When Cd1 Hg2 S3 (010) in Cc, monoclinic (film thickness 12.4 Å) is calculated with PBEsol+D3(BJ) (remark: doubtful: it includes the strain energy of another functional's geometry), the γ_surf is 0.61 J/m^2. When In1 Se3 Sn1 (001) in P-1, triclinic (film thickness 21.6 Å) is calculated with LDA, the DOS within ~0.2 eV of EF is 0.236 states/eV per atom. We ran PBEsol on Ca5 Ir3 O12 in P-62m, hexagonal and found that its C33 is 373.0 GPa, its C44 is 59.10 GPa, its ν (Hill average) is 0.279, its polycrystalline longitudinal elastic wave velocity vl is 5.795 km/s, its transverse sound velocity vt of the polycrystalline aggregate is 3.210 km/s and its elastic Debye temperature θD is 465.3 K. When Ca1 Ni2 P4 (100) in Fddd, orthorhombic (film thickness 6.4 Å) is calculated with r2SCAN, the calculated band-gap energy is 0.00 eV. We ran HSE06 on zinc-blende GaN in F-43m and found that its calculated band-gap energy is 3.04 eV. As measured, it has a band gap of 3.23 eV (cubic, 300 K). When LaYAg2 in Fm-3m is calculated with PBEsol (remark: without LO-TO splitting), the ω_max(Γ) is 124 cm-1. We ran HSE06 on a substitutional P impurity at the Sb site (4-fold site) in Ba3 Cu2 Mg2 Sb4 in P-3m1, trigonal (substitution level 1/16) (remark: doubtful: it includes the strain energy of another functional's geometry) and found that its substitutional energy is -0.18 eV. We ran SCAN+rVV10 on Al2 Ni1 W1 in Fm-3m, cubic and found that its DOS within ~0.4 eV of EF is 0.767 states/eV per atom.